Computed values

formula  symmetry  system  method  DOS within ~0.2 eV of E_F [states/eV per atom]  mean Fermi velocity ⟨v_F⟩ [10⁵ m/s]
PtAuAl2  #225  on the lattice of PtPdAl2  DFT (r2SCAN)  0.220  12.30